Task: estimate the DFT-PBEsol result for Ag substituting for Ir (4-fold site) in La2Ir3CuP4 (C222) (1 in 9) (remark: doubtful: it relaxed to a cell whose proportions differ from the given one's by over 8%).
Answer: ΔE_sub 0.3 eV

Task: estimate the PET-OMat-S (machine-learned potential) result for Mn_Co in CoCu2Al2 (I4mm) (substituted fraction x = 1/5).
Answer: ΔE_sub 0.5 eV

Q: What does hybrid DFT (HSE06) give for Li_Pd in pyrite-type PdN2 (Pa-3) (substituted fraction x = 1/16) (remark: doubtful: it includes the strain energy of another functional's geometry)?
A: The ΔE_sub is -2.1 eV.

Q: What does PET-OMat-S (machine-learned potential) give for Ir substituting for Rh in YRhPdIn (F-43m) (1 in 8)?
A: The ΔE_sub is 0.3 eV.

Q: What does DFT-PBEsol give for F_O (site 2 of 3) in Ba2SrTaO6 (P21/c) (substituted fraction x = 1/24)?
A: The ΔE_sub is -3.5 eV.

Task: estimate the hybrid DFT (HSE06) result for Cl_S (site 3 of 3) in Cd5S3Te2 (Cm) (substituted fraction x = 1/9) (remark: doubtful: it includes the strain energy of another functional's geometry).
Answer: ΔE_sub 0.8 eV

Task: estimate the PET-OMat-S (machine-learned potential) result for Ga_As in ZrPt5As (P4/mmm) (substituted fraction x = 1/4).
Answer: ΔE_sub -1.0 eV

Q: What does DFT-PBEsol give for Sb_As in Sc5As4S (I4/m) (substituted fraction x = 1/16)?
A: The ΔE_sub is 1.3 eV.